Simulation summary

MoSc3N4 (P-1), spin-restricted
functional: r2SCAN
density: 5.48 g cm⁻³
cohesive energy E_c: 6.37 eV atom⁻¹
D(E_F): 0.154 per eV per atom

Bi4O4S3 (Amm2)
functional: r2SCAN
density: 8.03 g cm⁻³
E_compound − E_competing phases: 72 meV atom⁻¹
cohesive energy E_c: 3.59 eV atom⁻¹

Sn4IrLi (I4/mcm)
functional: r2SCAN
density: 8.96 g cm⁻³
E_compound − E_competing phases: -23 meV atom⁻¹
cohesive energy E_c: 3.91 eV atom⁻¹
D(E_F): 0.20 per eV per atom

Pd5Te6 (C2/m)
functional: r2SCAN+rVV10
density: 8.43 g cm⁻³
E_compound − E_competing phases: 80 meV atom⁻¹
cohesive energy E_c: 3.67 eV atom⁻¹
D(E_F): 0.63 per eV per atom